crystal, symmetry, system, functional, remark, result
Cu2CoCrO4 (copper cobalt chromium oxide), C2/m, biaxially strained by +1.2% in the (001) plane, DFT (PBEsol), -, longest distance from O to its first shell of neighbours 1.972 Å; strain normal to the (001) plane -0.708 %
SrTiSi2O7, Cmcm, -, DFT (r2SCAN), -, longest distance from O to its first shell of neighbours 1.665 Å
PbO, Pnma, -, r2SCAN+rVV10, doubtful, longest distance from O to its first shell of neighbours 2.354 Å
CaSbO2Cl, P2_1/m, biaxially strained by +1% in the (001) plane, DFT (r2SCAN), -, longest distance from O to its first shell of neighbours 2.197 Å; strain normal to the (001) plane -0.700 %
CuNbO3 (copper niobium oxide), C2/m, biaxially strained by +0.8% in the (001) plane, DFT (r2SCAN), -, longest distance from O to its first shell of neighbours 2.071 Å; strain normal to the (001) plane -0.221 %
Mg3ZnO4 (magnesium zinc oxide), Cmmm, -, DFT (r2SCAN), -, longest distance from O to its first shell of neighbours 2.133 Å
LT-zirconium molybdate, -, biaxially strained by -0.8% in the (001) plane, DFT (r2SCAN), -, longest distance from O to its first shell of neighbours 2.054 Å; strain normal to the (001) plane 0.587 %
MgZn3O4 (magnesium zinc oxide), Cmmm, -3.6% uniaxial deformation along [100], DFT (r2SCAN), -, longest distance from O to its first shell of neighbours 2.211 Å; mean transverse strain 1.109 %
MgV2O6 (magnesium metavanadate), C2/m, biaxially strained by -0.8% in the (001) plane, DFT (r2SCAN), doubtful: this method may have relaxed the cell to another structure than the given one, longest distance from O to its first shell of neighbours 2.330 Å; strain normal to the (001) plane 0.866 %
PbBiO2F, P2_1/m, +0.75% uniaxial deformation along [001], DFT (r2SCAN), -, longest distance from O to its first shell of neighbours 2.455 Å
CaAl2O4 (monocalcium aluminate), P2_1/m, -2.4% uniaxial deformation along [100], DFT (r2SCAN), -, longest distance from O to its first shell of neighbours 1.964 Å; mean transverse strain 0.417 %
YWO4 (yttrium tungsten oxide), Cmmm, -, DFT (r2SCAN), -, longest distance from O to its first shell of neighbours 2.414 Å
Li2SnO3 (lithium stannate), Cmmm, -1.2% uniaxial deformation along [100], hybrid DFT (HSE06), -, longest distance from O to its first shell of neighbours 2.170 Å; mean transverse strain 0.374 %
Hf3TiO8 (hafnium titanium oxide), C2/m, biaxially strained by -1.6% in the (001) plane, DFT (r2SCAN), -, longest distance from O to its first shell of neighbours 2.090 Å; strain normal to the (001) plane 1.929 %
Li2AlIrO4, P2/m, -2% biaxial strain in the (100) plane, DFT (r2SCAN), -, longest distance from O to its first shell of neighbours 2.244 Å; strain normal to the (100) plane 1.166 %
RuO4 (ruthenium tetroxide), C2/c, at p = 6 GPa, HSE06+D3, -, longest distance from O to its first shell of neighbours 1.666 Å; change in volume -22.82 %
columbite-type tin dioxide, -, biaxially strained by +0.8% in the (001) plane, DFT (r2SCAN), -, longest distance from O to its first shell of neighbours 2.120 Å; strain normal to the (001) plane -0.658 %
Sr2ZnO3 (strontium zinc oxide), Pnma, -, DFT (r2SCAN), -, longest distance from O to its first shell of neighbours 2.015 Å
MgZnO2 (magnesium zinc oxide), Cmmm, biaxially strained by +0.5% in the (001) plane, DFT (r2SCAN), -, longest distance from O to its first shell of neighbours 2.012 Å; strain normal to the (001) plane -0.489 %
monoclinic silver carbonate, -, biaxially strained by -1.5% in the (010) plane, DFT (r2SCAN), -, longest distance from O to its first shell of neighbours 1.294 Å; strain normal to the (010) plane 1.322 %
SO3, P21/c, +3% biaxial strain in the (010) plane, r2SCAN+D3(BJ), -, longest distance from O to its first shell of neighbours 1.631 Å; strain normal to the (010) plane -0.324 %
Fr2CuAgO4, Amm2, -, hybrid DFT (HSE06), -, longest distance from O to its first shell of neighbours 1.979 Å
InVO4, Cmcm, -, DFT (r2SCAN), -, longest distance from O to its first shell of neighbours 1.773 Å
KNa2PO3S, Cm, -1.5% biaxial strain in the (001) plane, DFT (r2SCAN), -, longest distance from O to its first shell of neighbours 1.536 Å; strain normal to the (001) plane 1.029 %